According to r²SCAN+rVV10//rev-vdW-DF2, acac* + HCOOH* → Hacac* + HCOO* on Co(0001) (Hacac: acetylacetone (enol), acac: acetylacetonate) (remark: not checked against measurements) has a surface reaction energy ΔE, each adsorbate in its own cell of 0.03 eV.
According to optB88-vdW//rev-vdW-DF2, the reaction N(CH3)2* + HI* → HN(CH3)2* + I* on Mo(110) (remark: not checked against measurements) has a surface reaction energy ΔE, each adsorbate in its own cell of -1.72 eV.